Simulation summary

IrRh3In4 in Im-3m
functional: PET-OMAD-S (machine-learned potential)
average volume per atom: 16.3 A^3/atom

SbSeS in Cm
functional: PET-MAD-S 1.6+D3(BJ) (machine-learned potential)
B0: 24 GPa

EuCuCoP2 in I-4m2
functional: r2SCAN
DOS within ~0.2 eV of EF: 0.777 states/eV per atom
near-EF spin polarization: 2.74 %
G_VRH: 51.61 GPa
aggregate Young's modulus Y (VRH): 126.2 GPa
second-order elastic constant C11: 207.3 GPa
second-order elastic constant C12: 48.33 GPa

HfTiN2S in I4mm, -0.5% (001) biaxial strain
functional: HSE06
lowest optical-branch frequency at the BZ center (negative for an imaginary mode): 55.18 1/cm